First-principles data

Crystal; Case; Theory; Remark; Activation energy of the reaction from the adsorbed state, from the local Arrhenius slope at 250 °C [eV]; log10 of the rate constant from the adsorbed state in s⁻¹ at 250 °C; Decadic logarithm of the reverse reaction rate constant, k in s⁻¹, at 250 °C; log10 of the probability of reaction per gas-surface collision at 250 °C
amorphous SiO₂ surface bearing 4.1 OH groups per nm²; "reaction Mo(CO)6 → Mo(CO)5* + CO at a full inhibitor layer of bis(dimethylamino)dimethylsilane (bound by SiMe2(NMe2)2 + H* → SiC4H12N* + C2H7N; 2.1 per nm²), 1.45 nm² supercell, gas pressure 10 Pa"; transition-state theory on ωB97M-V//r2SCAN+rVV10; "not checked against measurements; one patch of a glass that a learned potential made; the slab has a lower form; with estimated vibrations"; 1.42; -1.1; 9.1; -12.8